DFT results

crystal, space group, functional, permittivity at 633 nm (ε1), permittivity at 633 nm (ε2)
hafnium niobium boride Hf2NbB2, No. 127, r2SCAN, -3.4, 13
HfNbMn, I4mm, r2SCAN, 7.8, 32
Y3Cu7Zn2 intermetallic, No. 166, r2SCAN, -12, 12
lutetium gold germanide LuAuGe, No. 186, r2SCAN, 22, 23